Computed values

With ωB97M-V//ωB97X-D3(BJ), we obtain for the gas-phase dissociation MgCl(OSiMe3) → Mg(OSiMe3) + Cl (remark: not checked against measurements) a 0 K bond dissociation energy of 4.86 eV.